First-principles data

With DFT-LDA, we obtain for the CsMo$_{3}$S$_{3}$ (0001) surface [P6$_{3}$/m] (11.0 Å film) (remark: doubtful: it includes the strain energy of another functional's geometry) a surface energy per unit area of 1.08 J/m2.